DFT-r2SCAN gives the (110) surface of TiNbRuAl2 in I4mm (6.5 Å thick) an average nearest-neighbour interatomic distance of 2.588 angstrom, a film thickness t from the outermost nuclear positions of 4.814 angstrom and a shortest interatomic contact of 2.456 angstrom.
DFT-PBE predicts that the (11-20) surface of Y2ScAlN4 in R3m (8.2 Å thick) has an IP of 3.06 eV.